Crystal & Space group & Method & Remark & Energy of formation [eV per atom] \\
\hline
Rh7Zn & Fm-3m & LDA & doubtful: it includes the strain energy of another functional's geometry & -0.06 \\
C2TaZr2 & P6_3/mmc, no. 194 & PET-OMat-S (machine-learned potential) & - & -0.67 \\
SnBiS & C2/m & r2SCAN+rVV10 & - & -0.21 \\
C3Nb4Si & P6_3/mmc, no. 194 & PBEsol & - & -0.65 \\